Calculated properties

formula; system; functional; remark; result
F/Si(100)-(2×1) (1 ML, one F per dimer atom); "surface Si atom (bonded to 3 Si, and to O of the adsorbate; 1.4 Å below the adsorbate-free surface's top heavy atom) beside reacted AlMe2(OiPr) (turned into C5H13AlFO (with F from the slab, on Si)), surface concentration Γ = 0.85 nm⁻²"; r2SCAN ΔSCF on r2SCAN+rVV10 geometries; "its lab check passed, but had no case like this; other products may be lower"; "E_B(Si 2p3/2) (adsorbate-free surface E_vac = 0, calibrated to one experimental line) 106.71 eV; Si 2p3/2 relative binding energy (substrate line set to zero) 1.17 eV; initial-state contribution to the substrate-referenced silicon 2p3/2 binding-energy shift 0.87 eV; final-state relaxation term in BE(Si 2p3/2) − BE(substrate Si 2p3/2) 0.30 eV"
bare Mo(110); Si atom (bonded to 3 H and N, and to 3 Mo of the surface) of intact adsorbed SiH3(NiPr2), coverage 0.89 per nm²; RPBE ΔSCF on r2SCAN+rVV10 geometries; "its lab check passed, but had no case like this; at best metastable, as a reacted form is lower"; Si 2p3/2 BE (vs. E_F, one-point calibration to experiment) 100.39 eV
bare NiSi(010), in the setting Pnma, whose b is the shortest axis; "surface Si atom (bonded to 4 Ni and Si, and to C of the adsorbate; 0.2 Å above the adsorbate-free surface's top heavy atom) beside intact adsorbed acetone, coverage 0.89 per nm²"; PBEsol ΔSCF on r2SCAN+rVV10 geometries; "its lab check passed, but had no case like this; the thin slab distorts; the surface is metastable, as it has a lower form"; "Si 2p3/2 BE (vs. E_F, one-point calibration to experiment) 99.42 eV; Si 2p3/2 relative binding energy (substrate line set to zero) -0.35 eV"
dehydrated amorphous SiO2 with strained, exposed Si sites and 1.4 free OH/nm²; "Si atom (in Cl3Si; bonded to 3 Cl, and to O of the surface) of reacted SiCl4 (split into Cl3Si (on O) and Cl (on Si)), surface concentration Γ = 0.69 nm⁻²"; PBEsol ΔSCF on r2SCAN+rVV10 geometries; "its lab check passed, but had no case like this; one small patch, and a learned potential made the glass; the surface is metastable, as it has a lower form; other products may be lower"; "E_B(Si 2p3/2) (adsorbate-free surface E_vac = 0, calibrated to one experimental line) 109.20 eV; Si 2p3/2 relative binding energy (substrate line set to zero) 0.63 eV"
amorphous Al2O3 with a surface OH density of 7.2 nm⁻²; Si atom (bonded to 3 Cl and Si, and to O of the surface) of intact adsorbed Si2Cl6, surface concentration Γ = 0.90 nm⁻²; HSE06 ΔSCF on r2SCAN+rVV10 geometries; "its lab check passed, but had no case like this; one small patch, and a learned potential made the glass; the surface is metastable, as it has a lower form; a bond of the surface opens"; E_B(Si 2p3/2) (adsorbate-free surface E_vac = 0, calibrated to one experimental line) 108.03 eV
β-Si3N4(0001) with 6.0 Cl and 6.0 NH per nm²; -; r2SCAN ΔSCF on r2SCAN+rVV10 geometries; its lab check passed, but had no case like this; "Si 2p3/2 core-level binding energy of an interior atom about 5 Å below the surface (relative to vacuum, calibrated against one experimental peak) 106.91 eV; N 1s core-level binding energy of an interior atom about 5 Å below the surface (relative to vacuum, calibrated against one experimental peak) 402.66 eV"
clean C54 TiSi2(001) surface; "surface Si atom (bonded to Si and 4 Ti, and to Ta of the adsorbate; 0.1 Å below the adsorbate-free surface's top heavy atom; one of 2 alike) beside intact adsorbed TaCl5, surface concentration Γ = 0.64 nm⁻²"; RPBE ΔSCF on r2SCAN+rVV10 geometries; "its lab check passed, but had no case like this; the thin slab distorts; the surface is metastable, as it has a lower form; at best metastable, as a reacted form is lower"; "Si 2p3/2 BE (vs. E_F, one-point calibration to experiment) 99.09 eV; Si 2p3/2 relative binding energy (substrate line set to zero) 0.01 eV"
clean (100)-oriented TiN surface; Si atom (bonded to 2 H, and to Ti of the surface) of intact adsorbed SiH2I2, surface concentration Γ = 0.86 nm⁻²; r2SCAN ΔSCF on r2SCAN+rVV10 geometries; "its lab check passed, but had no case like this; partly dissociated, with a bond stretched by over 18%"; Si 2p3/2 BE (vs. E_F, one-point calibration to experiment) 99.76 eV
bare W(110); Si atom (bonded to N and 3 C) of intact adsorbed SiMe3(NMe2), coverage 0.88 per nm²; RPBE ΔSCF on r2SCAN+rVV10 geometries; its lab check passed, but had no case like this; Si 2p3/2 BE (vs. E_F, one-point calibration to experiment) 101.28 eV
amorphous InGaZnO4 with 6.9 OH per nm²; "Si atom (in Cl4HOSi2; bonded to 3 Cl and Si) of the adsorbed product of the step O-Si(SiCl3)Cl2* + H2O → O-Si(SiCl3)Cl(OH)* + HCl (earlier: Si2Cl6 binds at O-H and loses Cl as HCl; SiCl3 = trichlorosilyl), coverage 0.86 per nm²"; HSE06 ΔSCF on r2SCAN+rVV10 geometries; "its lab check passed, but had no case like this; one small patch, and a learned potential made the glass; the surface is metastable, as it has a lower form; the product may have lower forms"; E_B(Si 2p3/2) (adsorbate-free surface E_vac = 0, calibrated to one experimental line) 107.94 eV
adsorbate-free CoSi2(111) cut to expose an intact Si-Co-Si sandwich layer; "surface Si atom (bonded to 3 Co and 3 Si, and to Cl of the adsorbate; 0.1 Å below the adsorbate-free surface's top heavy atom) beside reacted SiMe2Cl2 (split into C2H6ClSi (on Co) and Cl (on Co and Si)), surface concentration Γ = 0.91 nm⁻²"; r2SCAN ΔSCF on r2SCAN+rVV10 geometries; "its lab check passed, but had no case like this; other products may be lower"; "Si 2p3/2 BE (vs. E_F, one-point calibration to experiment) 99.51 eV; Si 2p3/2 relative binding energy (substrate line set to zero) 0.12 eV; initial-state contribution to the substrate-referenced silicon 2p3/2 binding-energy shift 0.24 eV; final-state relaxation term in BE(Si 2p3/2) − BE(substrate Si 2p3/2) -0.12 eV"
Ru(0001), with a quarter layer of O in hcp hollows (2×2); "Si atom (in ClHSi; bonded to H and Cl, and to O and Ru of the surface) of reacted SiH2Cl2 (split into ClHSi (on O and Ru), H (on Ru) and Cl (on Ru)), coverage 0.99 per nm²"; RPBE ΔSCF on r2SCAN+rVV10 geometries; "its lab check passed, but had no case like this; other products may be lower"; Si 2p3/2 BE (vs. E_F, one-point calibration to experiment) 100.43 eV
pristine Ir(111); Si atom (bonded to 2 F, and to 2 Ir of the surface) of intact adsorbed SiF2, surface concentration Γ = 0.98 nm⁻²; PBEsol ΔSCF on r2SCAN+rVV10 geometries; its lab check passed, but had no case like this; Si 2p3/2 BE (vs. E_F, one-point calibration to experiment) 100.60 eV
clean (110)-oriented RuAl surface; Si atom (bonded to 3 H and N) of intact adsorbed SiH3(NiPr2), surface concentration Γ = 1.00 nm⁻²; r2SCAN ΔSCF on r2SCAN+rVV10 geometries; "its lab check passed, but had no case like this; at best metastable, as a reacted form is lower; the hole is probably overscreened in this small cell; a charge-transfer final state, so the main line may lie higher"; Si 2p3/2 BE (vs. E_F, one-point calibration to experiment) 101.14 eV
4H-SiC(0001) surface whose top silicon atoms each carry one chemisorbed OH; "surface Si atom (bonded to 3 C, and to O of the adsorbate; 1.7 Å below the adsorbate-free surface's top heavy atom) beside reacted atomic O (turned into HO2 (with OH from the slab, on Si)), surface concentration Γ = 1.02 nm⁻²"; r2SCAN ΔSCF on r2SCAN+rVV10 geometries; "an idealized termination; other products may be lower"; "E_B(Si 2p3/2) (adsorbate-free surface E_vac = 0, calibrated to one experimental line) 105.74 eV; Si 2p3/2 relative binding energy (substrate line set to zero) 0.41 eV; initial-state contribution to the substrate-referenced silicon 2p3/2 binding-energy shift 0.11 eV; final-state relaxation term in BE(Si 2p3/2) − BE(substrate Si 2p3/2) 0.30 eV"
Si0.5Ge0.5(100)-(2×1) slab whose dimer atoms each carry one H; "surface Si atom (bonded to 2 Si and Ge, and to O of the adsorbate; 1.0 Å below the adsorbate-free surface's top heavy atom) beside reacted MoO2Cl2 (split into Cl2HMoO (with H from the slab, on Ge) and O (on Si)), surface concentration Γ = 0.82 nm⁻²"; r2SCAN ΔSCF on r2SCAN+rVV10 geometries; "its lab check passed, but had no case like this; one random arrangement of the alloy; other products may be lower"; "E_B(Si 2p3/2) (adsorbate-free surface E_vac = 0, calibrated to one experimental line) 104.65 eV; Si 2p3/2 relative binding energy (substrate line set to zero) 0.69 eV; initial-state contribution to the substrate-referenced silicon 2p3/2 binding-energy shift 0.24 eV; final-state relaxation term in BE(Si 2p3/2) − BE(substrate Si 2p3/2) 0.45 eV"
monoclinic HfO2(-111) hydroxylated to 2.3 bridged and 2.3 terminal OH groups/nm²; "Si atom (in C4H12NSi; bonded to N and 2 C, and to O of the surface) of the adsorbed product of the step O-H* + SiMe2(NMe2)2 → O-SiMe2(NMe2)* + HNMe2, surface concentration Γ = 0.76 nm⁻²"; r2SCAN ΔSCF on r2SCAN+rVV10 geometries; "its lab check passed, but had no case like this; the product may have lower forms"; E_B(Si 2p3/2) (adsorbate-free surface E_vac = 0, calibrated to one experimental line) 106.02 eV
bare Cu(111); "Si atom (in ISi; bonded to I, and to 3 Cu of the surface) of reacted SiI4 (split into ISi (on Cu) and 3 × I (on Cu)), coverage 1.14 per nm²"; r2SCAN ΔSCF on r2SCAN+rVV10 geometries; "its lab check passed, but had no case like this; other products may be lower"; Si 2p3/2 BE (vs. E_F, one-point calibration to experiment) 99.36 eV
gaseous dichlorodimethylsilane (SiMe2Cl2); Si atom (bonded to 2 C and 2 Cl), isolated, in vacuum; PBEsol ΔSCF on r2SCAN+rVV10 geometries; -; "Si 2p3/2 ionization potential (IP, relative to vacuum, aligned to one experimental line) 107.98 eV; Si 2p3/2 chemical shift referenced to the silicon atom bonded to 4 H in the free SiH4 molecule 0.88 eV"
clean (110)-oriented InP surface; "Si atom (in C3H9Si; bonded to 3 C, and to P of the surface) of the adsorbed product of the step SiMe3(NMe2) → SiMe3* + NMe2*, surface concentration Γ = 0.68 nm⁻²"; PBEsol ΔSCF on r2SCAN+rVV10 geometries; "its lab check passed, but had no case like this; the product may have lower forms"; E_B(Si 2p3/2) (adsorbate-free surface E_vac = 0, calibrated to one experimental line) 105.12 eV